DFT results

an O vacancy in amorphous InGaZnO4 (cooled at 270 K/ps), mean over O sites bonded to 1 In + 1 Ga + 2 Zn
functional: DFT-r2SCAN
remark: a learned potential made the glass; not checked against measurements
ΔE vs the average O site for the +2 charge state: 0.04 eV